InSb2Te (P-1), -1.5% biaxial strain in the (010) plane by PBEsol -> first-shell Sb bond distance (max.) 3.238 Å, ε⊥ (normal to the (010) plane) 0.729 %
Cd1 F6 Ga1 In1 (P312) by PBEsol -> E_form -2.3 eV/atom